Calculated properties

Calculations on a Zn atom (neighbours O at 1.90, 1.95 and 2.06 Å; H at 1.64 Å; nearest metal Zn at 2.82 Å; 1.64 Å from the defect) at an O vacancy holding one H (charge 0; as H on metal; the missing O was bonded to 1 Ga and 2 Zn; nearest metals Ga at 1.8 Å, Zn at 1.9 Å, Zn at 2.1 Å, Zn at 2.8 Å and Zn at 3.8 Å) in InGaZnO₄ in a low-density amorphous state at 5.24 g/cm³ with HSE06 on r2SCAN geometries (remark: a learned potential made the glass; it may ionize in a larger cell; this form is never the stable one in HSE06) yield a net s spin on the atom (in its PAW sphere) of 0.009 electrons, a net p spin on the atom (in its PAW sphere) of 0.011 electrons and a net d spin on the atom (in its PAW sphere) of 0.007 electrons.

Calculations on an N atom (bonded to 3 Si, and to Si of the surface) of intact adsorbed trisilylamine on dried amorphous SiO2, with strained, exposed Si and 1.4 free OH per nm² (coverage 0.69 per nm²) with PBEsol ΔSCF on r2SCAN+rVV10 geometries (remark: not checked against measurements; one small patch, and a learned potential made the glass; the surface is metastable, as it has a lower form; at best metastable, as a reacted form is lower) yield a core-level N 1s binding-energy shift (relative to N bonded to 3 Si in gaseous SiH3(NSi2H6)) of 1.40 eV.